r²SCAN gives Gd$_2$UO$_3$N$_2$ (space group R$\bar{3}$m) a net spin moment of 0.00 μ_B/atom.
r2SCAN+rVV10 gives Cu2PdTe2I2 (space group P-3m1) a density ρ of 6.61 g/cm^3 and a cohesive energy per atom of 3.15 eV per atom.
GGA-PBE gives Cs$_2$SrCaBi$_2$ (space group P$\bar{4}$m2) a density ρ of 4.59 g/cm^3, an energy above the lowest-energy combination of other phases of 7 meV per atom and a cohesive energy per atom of 2.40 eV per atom.
r²SCAN predicts that Rb$_3$(SO$_4$)F (space group P$\bar{4}$3m) has a bulk elastic modulus of 31 GPa.
rev-vdW-DF2 gives 1T-PtSe$_2$ (space group P$\bar{3}$m1) a formation energy from the elements of -0.38 eV per atom.
r²SCAN predicts that YSbTe (space group P4/nmm) has a density ρ of 6.61 g/cm^3, an energy above the lowest-energy combination of other phases of -36 meV per atom, a cohesive energy per atom of 4.27 eV per atom and a DOS at the Fermi level of 0.16 per eV per atom.
GGA-PBE predicts that CO$_2$ (space group I$\bar{4}$2d) has a formation energy from the elements of -0.86 eV per atom.
r²SCAN gives RbAg$_2$F$_5$ (space group Cmmm) a density ρ of 5.08 g/cm^3, an energy above the lowest-energy combination of other phases of 23 meV per atom and a cohesive energy per atom of 3.13 eV per atom.
r2SCAN+rVV10 gives CsPb$_2$InO$_6$ (space group Cmcm) a net spin moment of 0.00 μ_B/atom.
PBEsol+DMFT at 600 K predicts that LaCu3Ni4O12 (space group Im-3) (double counting: following, kelvin: 600) has a smaller of the magnetic-ion shares of the valence and conduction band edge states in DMFT, taken as 0 when no gap exists or a wide band sets it of 0.0 %.
HSE predicts that Bi$_2$ThSbO$_4$F$_5$ (space group P2$_1$/m) has a theoretical minimum vertical gap between the valence and conduction bands of 4.28 eV and a theoretical electronic band gap E$_g$ with SOC included of 3.75 eV.
r2SCAN+rVV10 gives Na$_2$LaSbSe$_4$ (space group P2/m) a density ρ of 4.84 g/cm^3, an energy above the lowest-energy combination of other phases of 21 meV per atom and a cohesive energy per atom of 3.87 eV per atom.
GGA-PBE predicts that Cs$_2$BaTe$_2$ (space group Cmc2$_1$) has a formation energy from the elements of -1.27 eV per atom.
HSE gives Li3NbSe4 (space group P-43m) a theoretical band gap of 3.16 eV.
r²SCAN predicts that LuPb$_3$ (space group I4/mmm) has a formation energy from the elements of -0.23 eV per atom.
HSE gives Na$_4$Li(SO$_4$)$_2$F (space group I$\bar{4}$) a formation energy from the elements of -2.00 eV per atom.